Calculated properties

crystal & space group & case & functional & remark & result \\
\hline
dissociative electron attachment to gas-phase CCl$_{2}$Br$_{2}$ yielding CCl$_{2}$Br⁻ + Br & - & - & ωB97M-V//ωB97X-D3(BJ) & not checked against measurements & thermodynamic energy threshold E$_{thr}$ at 0 K 0.10 eV \\
adsorbate-free Ru (0001) facet & - & C atom (bonded to H, N and 2 C; C-N 1.48 Å, C-C 1.52 to 1.53 Å) of intact adsorbed SiH3(NiPr2), areal coverage of 0.99 per square nanometer & PBEsol ΔSCF on r2SCAN+rVV10 geometries & not checked against measurements; at best metastable, as a reacted form is lower & core-level C 1s binding-energy shift (relative to C bonded to H, N and 2 C in gaseous SiH3(NiPr2), after adding the adsorbate-free surface's work function) -0.95 eV \\
Co(acac)3 adsorbed on Al/Co-terminated CoAl(110) & - & acac: acetylacetonate & rev-vdW-DF2 & - & ΔE$_{ZPE}$,ads -0.08 eV; q$_{ads}$ (Bader) -1.98 e; work function change upon adsorption at one adsorbate per 1.6 nm² -1.45 eV; largest harmonic frequency of the adsorbed species 3116 cm⁻¹ \\
Al substituting for one Ti atom at a depth of 5.1 Å in Si/Ti-terminated TiSi(210) & - & axes b < c < a & r2SCAN+rVV10 on rescaled rev-vdW-DF2 geometries & the same calculation in rev-vdW-DF2 missed its lab check on pure metals & E$_{sub}$ (Al replacing Ti, solid Al and Ti as references) 2.90 eV \\
InGaZnO$_{4}$ (amorphous, low density, 5.53 g/cm³) & - & In atom (bonded to 5 O; 3.73 Å from the defect) at interstitial H (charge -1; as H on metal; nearest metals Zn at 1.6 Å, Zn at 1.7 Å, Zn at 2.5 Å, Zn at 2.9 Å and Zn at 3.1 Å) & HSE06 on r2SCAN geometries & such values missed their lab check, which had only other elements; a learned potential made the glass; usually not the lowest form at this charge; includes a lasting rearrangement of the glass & ¹¹⁵In nuclear quadrupole coupling constant (C_Q) 302 MHz \\
pentamolybdenum trisilicide (110) surface & I4/mcm & outer planes as cut: Mo2Si2/Mo2/Si/Mo2 at depths of 0.0/1.4/2.3/2.4 Å, axes: 9.7 × 9.7 × 4.9 Å & optB88-vdW//rev-vdW-DF2 & not checked against measurements & γ$_{surf}$ (at mid-range chemical potentials) 2.48 J m-2 \\
reaction Ir(acac)(CO)2* + H* → Ir(CO)2* + Hacac* on Ir(111) & - & Hacac: acetylacetone (enol), acac: acetylacetonate & harmonic transition-state theory on rev-vdW-DF2 & this method missed its lab check on barriers; the saddle is only one stage's, and another may be higher; DFT didn't follow the whole path; the saddle is mainly another motion than the bond's breaking & log10 of the forward rate coefficient in s⁻¹ per surface site at 200 °C, for unit coverages of the reactants -4.0; log10 of the forward rate coefficient in s⁻¹ per surface site at 300 °C, for unit coverages of the reactants -1.1; log10 of the forward rate coefficient in s⁻¹ per surface site at 400 °C, for unit coverages of the reactants 1.0; log10 of the backward rate constant in site⁻¹ s⁻¹ at 300 °C and unit coverages 3.9 \\
hydrogenated amorphous carbon with 36 atomic percent hydrogen (simulated as C$_{96}$H$_{54}$) & - & one Cl2 molecule, most stable site in a single supercell, center 1.5 Å from the nearest unperturbed host atom, shortest guest–host distance d(Cl–H) = 2.18 Å, static & r2SCAN+rVV10 & the glass is a bond-switching model; for the intact gas, which may also react with the glass & guest harm. vib. freq. (highest, glass fixed) 500 cm⁻¹; 2nd highest harmonic eigenfrequency of the guest with the glass immobilised 240 cm⁻¹; 3rd highest guest harmonic frequency in the frozen-host approximation 200 cm⁻¹; 4th highest harmonic vibrational wavenumber of the guest in the rigid glass 160 cm⁻¹; 5th highest harmonic vibrational wavenumber of the guest in the rigid glass 140 cm⁻¹; 6th highest harmonic vibrational wavenumber of the guest in the rigid glass 70 cm⁻¹ \\
the reaction Mo(CH2CHCH2)Cp(CO)2* + H* → MoCp(CO)2* + CH3CHCH2* on Mo(321) & - & - & RPBE//rev-vdW-DF2 & this method puts whole depositions too far uphill & reaction energy with each species adsorbed separately -0.87 eV \\
reaction Ti(N(CH3)2)2(NH2)* → Ti(N(CH3)2)(NH2)* + N(CH3)2* on N/Ti-terminated TiN(100) & - & - & optB88-vdW//rev-vdW-DF2 & this method puts whole depositions too far uphill & reaction energy with each species adsorbed separately 0.80 eV \\
silicon nitride wet-etch step in which water, aided by H$_{3}$PO$_{4}$, cleaves the Si-N bond of the model cluster Si(NHSiH$_{3}$)$_{2}$F-NHSiH$_{3}$ in aqueous solution & - & 3 extra explicit H2O, [etchant] = 1 M, associative pathway & r2SCAN-D4/SMD//B3LYP-D4 & this method missed its lab check & relative Gibbs energy of the pre-reactive complex (25 °C, separated reactants as zero) 20.7 kJ/mol; Gibbs free energy of the first intermediate (adduct) relative to the separated reactants at 25 °C 26.7 kJ/mol; TS2 free energy vs. free reactants (2 H transfers, 25 °C) 27.3 kJ/mol; relative Gibbs energy of the adduct INT2 (25 °C, separated reactants as zero) 6.1 kJ/mol; ΔG‡ for H transfer via TS3 measured from the separated reactants at 25 °C 25.0 kJ/mol; ΔG(INT3, adduct) vs. separated reactants at 25 °C 7.5 kJ/mol \\
wurtzite cadmium(II) selenide & P6$_{3}$mc & yttrium at the cadmium position (Y$_{Cd}$), chemical potentials referenced to the elemental phases & HSE & a hybrid suits this metal reservoir poorly; not checked against measurements & midgap formation energy -2.97 eV; stable charge state q at midgap E$_{F}$ 1 e; formation energy (charge +1, Fermi level at VBM) -3.76 eV \\
Σ59 (7-13)[11-2] symmetric tilt grain boundary in fluorite NiSi2 & - & - & r2SCAN + Landauer transport & this method missed its lab check on pure metals' clean boundaries & Sharvin-corrected specific resistance 3.99 fΩ m²; mean electron reflection probability 68.1 %; area-normalised Landauer conductance, G/A 0.1705 ×10¹⁵ S/m² \\
the gas-phase dissociation InCl2(OH) → InCl(OH) + Cl & - & - & r2SCAN-D4//ωB97X-D3(BJ) & not checked against measurements & bond strength (BDE, 0 K) 3.63 eV \\
In-doped layered hexagonal ZnO with charge-compensating cation vacancies (In on 4.17%, vacancies on 2.08% of cation sites), layers held flat & - & zero external stress, random alloy modelled by one Zn$_{45}$In$_{2}$O$_{48}$ SQS & r²SCAN & the same calculation in HSE06 missed its lab check & computed VBM–CBM gap (counting any defect levels) 1.26 eV \\
reaction Mo((CH3)3CN)(N(CH3)2)2* → Mo(N(CH3)2)2* + (CH3)3CN* on Si-terminated hexagonal MoSi2(10-11) & - & - & RPBE//rev-vdW-DF2 & this method puts whole depositions too far uphill & reaction energy with each species adsorbed separately -0.65 eV \\
third transition state in the aqueous cleavage of the Si-N bond of Si(OSiH3)2(OH)-NHSiH3 (a cluster model of silicon oxynitride) by water (helped by H3PO4) & - & 3 further explicit waters, etchant at 1 mol/L, associative path; at this point: Si-N breaks & ωB97M-V/SMD//B3LYP-D4 & - & Wiberg bond index of the Si–N bond to the leaving group 0.19; IAO atomic charge at the Si centre 1.89 e; IAO partial charge of the leaving nitrogen atom -0.97 e \\
oxygen-deficient antipolar Pbca Hf$_{0.5}$Zr$_{0.5}$O$_{2}$ with cation fractions of 12.5% Gd and 6.25% Ge compensated by vacancies at 3.12% of the oxygen positions & - & zero external stress, random alloy modelled by one Hf$_{13}$Zr$_{13}$Gd$_{4}$Ge$_{2}$O$_{62}$ SQS & r2SCAN+rVV10 & - & mean q$_{B}$(Gd) 2.21 e; mean q$_{B}$(Hf) 2.72 e; mean q$_{B}$(Zr) 2.67 e; mean q$_{B}$(Ge) 2.48 e; mean q$_{B}$(O) -1.35 e \\
dissociative electron attachment to gas-phase GeCl$_{2}$I yielding GeCl$_{2}$⁻ + I & - & - & CCSD(T)//ωB97X-D3(BJ) & not checked against measurements & thermodynamic energy threshold E$_{thr}$ at 0 K -0.72 eV \\
the gas-phase reaction BiFCl2 → BiCl2 + F & - & - & PBE0-D3(BJ) & - & Bi-F internuclear distance to the outgoing ligand in the undissociated reactant 1.997 Å; total Wiberg-Mayer bond order to the dissociating ligand 0.62; inverse compliance constant of the breaking bond 335 N/m; q$_{Bader}$(LG), reactant (LG = leaving group) -0.69 e; D$_{e}$ (frozen fragment geometries) 419 kJ/mol \\
amorphous In-Zn-O with In:Zn = 2:1 & - & O atom (neighbours Zn at 1.95 Å (which has 4 O), In at 2.15 Å (6 O), In at 2.22 Å (4 O), In at 2.23 Å (6 O); 3.39 Å from the defect) at an O vacancy (charge +1; the missing O was bonded to 4 In; nearest metals In at 2.0 Å, In at 2.3 Å, In at 2.4 Å, In at 2.8 Å and Zn at 3.7 Å) & LAK on r2SCAN geometries & a learned potential made the glass; the structure isn't a minimum in HSE06; it may ionize in a larger cell; this form is never the stable one in HSE06 & N$_{s}$↑ − N$_{s}$↓ in the atom's PAW sphere 0.004 electrons; atomic p spin population (PAW sphere) 0.041 electrons \\
non-crystalline Si$_{3}$N$_{4}$ with 4.3 surface NH$_{2}$ and 4.3 surface NH per square nanometer & - & reaction C6H5S* + H* → PhSH at a full inhibitor layer of benzenethiol (bound by PhSH + NH2* → C6H5S* + NH3; 3.4 per nm²), cell footprint 1.16 nm² & ωB97M-V//r2SCAN+rVV10 & r2SCAN+rVV10 missed its lab check on layers' densities and losses; its edge-sharing tetrahedra may be unusually reactive; one patch of a glass that a learned potential made; the slab has a lower form & reaction energy with products adsorbed 3.01 eV; reaction energy to the separated products 3.95 eV; energy required to desorb the gaseous product 0.94 eV \\
Pca2_1 Hf$_{0.5}$Zr$_{0.5}$O$_{2}$ (010) slab in vacuum (6 cation layers) & - & unpassivated surfaces, +3% equibiaxial strain, polar direction c, Hf and Zr ordered in alternate layers & r2SCAN+rVV10 & not checked against measurements & eff. coordination no., cation layer 1 from the surface, avg. of both faces 5.1; eff. coordination no., cation layer 2 from the surface, avg. of both faces 6.8; eff. coordination no., cation layer 3 from the surface, avg. of both faces 6.7 \\
gas-phase reaction Si(CH3)3(NHSi(CH3)3) + cyclo[OSiH2OSiH2] → Si(CH3)3(NHSiH2OSiH2OSi(CH3)3) & - & second reactant: a molecular model of a siloxane ring of two Si; surface modeled: silica & transition-state theory with Eckart tunneling on ωB97M-V//ωB97X-D3(BJ) & not checked against measurements & log10 k at 100 °C (high-pressure limit, k in cm³ molecule⁻¹ s⁻¹) -22.8; log10 k at 200 °C (high-pressure limit, k in cm³ molecule⁻¹ s⁻¹) -21.5; log10 k at 300 °C (high-pressure limit, k in cm³ molecule⁻¹ s⁻¹) -20.6; log10 k at 400 °C (high-pressure limit, k in cm³ molecule⁻¹ s⁻¹) -20.0 \\
gas-phase dissociation Hf(NH2)(NMe2)2⁺ → Hf(NH2)(NMe2) + NMe2⁺ & - & - & ωB97M-V//ωB97X-D3(BJ) & not checked against measurements; a ground state's spin is unsure; the ion is taken intact, though it has a lower isomer & fragmentation energy at 0 K 7.10 eV \\
a Si dangling bond (backed by three Si) near the interface of Al2O3 on Si(001) & - & 0.9 Å into the Si from interface 1, the upper (001) face of Si against Al2O3, total charge 0, reaction: Si• + H2 → Si-H + H & RPBE & one path at one site in one model; the bonds that change differ from those named; the released atom ends up bonded, not free; the same calculation in HSE06 missed its lab check & forward energy barrier 0.92 eV; energy of the transition state relative to the final state 1.32 eV; reaction energy, ΔE -0.40 eV \\
pristine NiSi(010) in the Pnma setting with b as the smallest lattice parameter & - & surface Ni atom (bonded to 5 Si, and to Zr of the adsorbate; 1.3 Å below the adsorbate-free surface's top heavy atom) beside intact adsorbed ZrCl4, areal coverage of 0.89 per square nanometer & r2SCAN ΔSCF on r2SCAN+rVV10 geometries & its lab check passed, but had no case like this; the thin slab distorts; the surface is metastable, as it has a lower form; a bond of the surface opens & ΔE$_{B}$(Ni 2p3/2) relative to the substrate line -0.47 eV; Ni 2p3/2 XPS shift due to initial-state effects, measured from the substrate's own peak -0.35 eV; core-hole screening contribution to the Ni 2p3/2 BE shift relative to the substrate signal -0.12 eV \\
Sc-O bond breaking by H2O in the water-solvated ScF$_{2}$(H$_{2}$O)-OSc(OH)$_{2}$(H$_{2}$O) cluster model of Sc$_{2}$O$_{3}$ & - & neat H₂O, hydrolytic route, 3 added explicit H₂O & r2SCAN-D4/SMD//B3LYP-D4 & this method missed its lab check; the metal has fewer neighbors than in many solids, so may react far more easily than its film; the metal may hold too few waters; ωB97M-V's barriers on metals are below measured ones; forms with a further bridge, which can be much lower, were left out & ΔG‡ at 25 °C (maximum rise in G from the reactants or any prior minimum) 49.4 kJ/mol; log10 of the pseudo-first-order Eyring rate constant per bond in s⁻¹ at 25 °C in pure water 4.1 \\
gas-phase reaction CBr → C + Br & - & - & a collision-limit estimate on ωB97M-V//PBE0-D3(BJ) & not checked against measurements & upper-limit estimate of log10(k$_{∞}$ / s⁻¹) at T = 200 °C -20.4; upper-limit estimate of log10(k$_{∞}$ / s⁻¹) at T = 300 °C -14.2; upper-limit estimate of log10(k$_{∞}$ / s⁻¹) at T = 400 °C -9.8 \\
Al(dmap)(CH3) adsorbed on Al/Ni-terminated NiAl(110) & - & dmap: 1-dimethylamino-2-propoxide & rev-vdW-DF2 & - & q$_{ads}$ (Bader) 0.36 e; work function change upon adsorption at one adsorbate per 0.94 nm² -1.83 eV; largest harmonic frequency of the adsorbed species 3065 cm⁻¹ \\
the (10-15)[1-210] symmetric tilt grain boundary in hcp Os & - & - & r²SCAN & this method missed its lab check & grain boundary energy 2.269 J m-2; areal excess volume 0.29 Å \\
a-SiO$_{2}$ (4.1 OH/nm²) & - & reaction O-H* + Ru(acac)3 → O-Ru(acac)2* + Hacac (Ru(acac)3 = tris(acetylacetonato)ruthenium) at a full inhibitor layer of acetic acid (bound by AcOH + OH* → C2H3O2* + H2O; 3.4 per nm²), cell footprint 1.45 nm² & r2SCAN+rVV10 & an unconfirmed saddle; one patch of a glass that a learned potential made; the slab has a lower form & shorter reacting H–O bond distance at the saddle point 1.17 Å; longer reacting H–O bond distance at the saddle point 1.23 Å; shortest reacting Ru–O bond distance in the transition-state structure, of 3 2.04 Å; largest of 3 reacting Ru–O interatomic distances at the saddle point 3.24 Å \\